Simulation summary

Crystal  System  Functional  Remark  Activation barrier from the adsorbed reactant [eV]
step Mo((CH3)3CN)2(N(CH3)2)2* ⟶ Mo((CH3)3CN)2(CH3NCH2)(N(CH3)2)* + H* over Mo(110) bearing 9.1 × 10¹⁴ CO cm⁻²  simulation cell of 1.75 nm² in the surface plane  rev-vdW-DF2  this method missed its lab check on clean surfaces' barriers  0.48
RuF* → Ru* + F* on the Al,Ru-terminated (110) face of RuAl  -  optB88-vdW//rev-vdW-DF2  the same calculation in rev-vdW-DF2 missed its lab check; the saddle has no imaginary mode on a rigid slab  0.34